{"compound": "Hf adatom on free-standing monolayer 2H-MoTe2", "method": "rev-vdW-DF2", "remark": "the same atoms are lower as another defect; such values missed their lab check", "(0/1+) donor level above the valence band [eV]": 0.63, "(0/1+) donor level below the conduction band [eV]": 0.48, "position of the +1/0 defect transition level relative to E_vac [eV]": -4.45, "(1-/0) acceptor level above the valence band [eV]": 1.28, "(1-/0) acceptor level below the conduction band [eV]": -0.18, "position of the 0/-1 defect transition level relative to E_vac [eV]": -3.80}
{"compound": "CuAu-ordered Ga0.5Al0.5As", "space_group": "P-4m2", "system": "sulfur at the arsenic position, ordered alloy", "method": "hybrid DFT (HSE06)", "remark": "a less sure level; may be too deep; this method missed its lab check", "(0/1+) donor level above the valence band [eV]": 1.80, "(0/1+) donor level below the conduction band [eV]": 0.05}
{"compound": "rhombohedral yttrium oxyfluoride", "system": "sulfur at the oxygen position", "method": "r2SCAN with HSE06 band edges", "remark": "a charge may not be stable; the carriers may be the host's own; the host's gap may be too narrow; the carriers probably lie mostly on the host's atoms", "(3-/2-) triple acceptor level above the valence band [eV]": 6.41, "(3-/2-) triple acceptor level below the conduction band [eV]": 0.23, "(4-/3-) transition level above the valence band [eV]": 6.64, "(4-/3-) transition level below the conduction band [eV]": 0.00}
{"compound": "polar orthorhombic zirconium oxide", "system": "fluorine in an interstitial position", "method": "hybrid DFT (HSE06)", "remark": "a lower state may be missing; the guest may have taken a host atom's site; the host's gap may be too narrow; this method missed its lab check", "(1-/1+) transition level above the valence band [eV]": 1.90, "(1-/1+) transition level below the conduction band [eV]": 3.63}
{"compound": "an extra Ga atom in amorphous Al2O3", "system": "mean over cells' lowest sites", "method": "r2SCAN+rVV10 on r2SCAN geometries", "remark": "not checked against measurements; a learned potential made the glass", "(1+/3+) transition level above the valence band [eV]": 1.79}
{"compound": "B-tantalum(V) oxide", "system": "platinum at the tantalum position", "method": "hybrid DFT (HSE06)", "remark": "not converged with the cell's size; spin-orbit coupling matters here, and is left out; less sure for a partly filled d or f shell; the carriers may be the host's own; a charge may not be stable; the host's gap is unsure", "(2+/3+) triple donor level above the valence band [eV]": 0.34, "(2+/3+) triple donor level below the conduction band [eV]": 4.42}
{"compound": "an extra Y atom in organosilicate glass (SiCOH) with two methyl groups to three Si", "system": "mean over cells' lowest sites", "method": "DD-PBE0 on r2SCAN geometries", "remark": "not checked against measurements; the glass is a bond-switching model", "(1+/2+) double donor level above the valence band [eV]": 4.14, "(0/1+) donor level above the valence band [eV]": 7.43}
{"compound": "cubic diamond (carbon)", "system": "manganese in an interstitial position", "method": "hybrid DFT (HSE06)", "remark": "a lower state may be missing; less sure for a partly filled d or f shell; the host's gap may be too narrow; this method missed its lab check", "(0/1+) donor level above the valence band [eV]": 1.81, "(0/1+) donor level below the conduction band [eV]": 3.48, "(1-/0) acceptor level above the valence band [eV]": 3.40, "(1-/0) acceptor level below the conduction band [eV]": 1.90}
{"compound": "alpha-quartz SiO2", "space_group": "P3221", "system": "Al on Si's site, in its lowest form at each charge", "method": "HSEsol", "remark": "not checked against measurements", "(1-/0) acceptor level above the valence band [eV]": 1.28, "pressure derivative of the (0/-1) level position above the valence-band maximum [meV/GPa]": 14, "d(E_C − E_T)/dp, 0/-1 level [meV/GPa]": 90}
{"compound": "silicon-I", "system": "single vacancy, spin state with total moment 1 μB for defect charge +1 and 0 μB for defect charge 0", "method": "DD-r2SCAN", "remark": "the spin is unsure; may be wrong, to judge by measurements", "(0/1+) donor level above the valence band [eV]": 0.24, "(0/1+) donor level below the conduction band [eV]": 0.91}
{"compound": "Mg substitutional at the W site of freestanding single-layer 2H-WSe2", "method": "r2SCAN+rVV10", "remark": "such values missed their lab check", "(0/1+) donor level above the valence band [eV]": -0.02, "(0/1+) donor level below the conduction band [eV]": 1.72, "position of the +1/0 defect transition level relative to E_vac [eV]": -5.36, "(1-/0) acceptor level above the valence band [eV]": 0.78, "(1-/0) acceptor level below the conduction band [eV]": 0.92, "position of the 0/-1 defect transition level relative to E_vac [eV]": -4.56}
{"compound": "α-Si3N4", "space_group": "P31c", "system": "Ge on Si's site, on the 6c site with 4 N neighbours at a mean 1.74 Å", "method": "DD-RSH-CAM", "(2-/0) transition level above the valence band [eV]": 5.85, "(2-/0) transition level below the conduction band [eV]": 1.40}
{"compound": "α-quartz GeO2", "space_group": "P3121", "system": "B on O's site", "method": "DD-RSH-CAM", "remark": "a charge may not be stable; the host's gap may be too wide", "(3-/1-) transition level above the valence band [eV]": 8.65, "(3-/1-) transition level below the conduction band [eV]": 0.01}
{"compound": "monoclinic gallia", "system": "magnesium–vacancy defect pair (Mg_Ga–v_O), ground-state configuration in each charge state", "method": "DD-r2SCAN", "remark": "its two charges lie on unlike sites or axes; not checked against measurements", "(1-/1+) transition level above the valence band [eV]": 3.68, "pressure derivative of the (+1/-1) level position above the valence-band maximum [meV/GPa]": -23, "d(E_C − E_T)/dp, +1/-1 level [meV/GPa]": 67}
{"compound": "Hf adatom defect on a suspended 1T-SnS2 monolayer", "method": "hybrid DFT (HSE06)", "remark": "depends on the cell's size; the same atoms are lower as another defect; a charge is only barely stable; such values missed their lab check", "(1-/0) acceptor level above the valence band [eV]": 2.34, "(1-/0) acceptor level below the conduction band [eV]": 0.19, "position of the 0/-1 defect transition level relative to E_vac [eV]": -5.11}
{"compound": "ordered Hf0.5Zr0.5O2", "space_group": "P21", "system": "aluminum at the hafnium position, ordered alloy", "method": "r2SCAN with HSE06 band edges", "remark": "the host's gap may be too narrow; the carriers probably lie mostly on the host's atoms; this method missed its lab check", "(1-/1+) transition level above the valence band [eV]": 1.16, "(1-/1+) transition level below the conduction band [eV]": 4.54}
{"compound": "zircon (ZrSiO4)", "system": "yttrium at the zirconium position", "method": "DD-RSH-CAM", "remark": "a lower state may be missing; a charge may not be stable; this method missed its lab check", "(1-/0) acceptor level above the valence band [eV]": 1.43, "(1-/0) acceptor level below the conduction band [eV]": 6.55}
{"compound": "S_O defect in a free-standing SnO monolayer", "method": "rev-vdW-DF2", "remark": "an unsure charge correction; such values missed their lab check", "(2-/1-) double acceptor level above the valence band [eV]": 3.15, "(2-/1-) double acceptor level below the conduction band [eV]": -0.10, "position of the -1/-2 defect transition level relative to E_vac [eV]": -2.44}
{"compound": "cubic strontium titanium oxide", "system": "gallium at the strontium position", "method": "DD-RSH-CAM", "remark": "this method missed its lab check", "(1-/1+) transition level above the valence band [eV]": 3.53, "(1-/1+) transition level below the conduction band [eV]": 0.73}
{"compound": "an adatom of W on free-standing monolayer 2H-MoS2", "method": "hybrid DFT (HSE06)", "remark": "the same atoms are lower as another defect; such values missed their lab check", "(1-/0) acceptor level above the valence band [eV]": 1.98, "(1-/0) acceptor level below the conduction band [eV]": 0.24, "position of the 0/-1 defect transition level relative to E_vac [eV]": -4.39}
{"compound": "freestanding InSe monolayer with one In vacancy", "method": "r2SCAN+rVV10", "remark": "one charge is never the lowest in HSE06 (negative U); such values missed their lab check", "(0/1+) donor level above the valence band [eV]": 0.50, "(0/1+) donor level below the conduction band [eV]": 1.57, "position of the +1/0 defect transition level relative to E_vac [eV]": -5.77, "(1-/0) acceptor level above the valence band [eV]": 0.67, "(1-/0) acceptor level below the conduction band [eV]": 1.40, "position of the 0/-1 defect transition level relative to E_vac [eV]": -5.60}
{"compound": "wurtzite AlN", "space_group": "P63mc", "system": "Ge on N's site, in its lowest form at each charge", "method": "DD-r2SCAN", "remark": "not checked against measurements", "(0/1+) donor level above the valence band [eV]": 2.85, "pressure derivative of the (+1/0) level position above the valence-band maximum [meV/GPa]": 9, "d(E_C − E_T)/dp, +1/0 level [meV/GPa]": 35}
{"compound": "O on Bi's site in free-standing monolayer BiOCl", "method": "r2SCAN+rVV10+SOC", "remark": "such values missed their lab check", "(1-/0) acceptor level above the valence band [eV]": 0.41, "(1-/0) acceptor level below the conduction band [eV]": 2.43, "position of the 0/-1 defect transition level relative to E_vac [eV]": -7.32, "(2-/1-) double acceptor level above the valence band [eV]": 1.79, "(2-/1-) double acceptor level below the conduction band [eV]": 1.05, "position of the -1/-2 defect transition level relative to E_vac [eV]": -5.94}
{"compound": "In on W's site in free-standing monolayer 2H-WS2", "method": "rev-vdW-DF2", "remark": "such values missed their lab check", "(0/1+) donor level above the valence band [eV]": 0.05, "(0/1+) donor level below the conduction band [eV]": 1.82, "position of the +1/0 defect transition level relative to E_vac [eV]": -5.88, "(1-/0) acceptor level above the valence band [eV]": 1.08, "(1-/0) acceptor level below the conduction band [eV]": 0.78, "position of the 0/-1 defect transition level relative to E_vac [eV]": -4.85}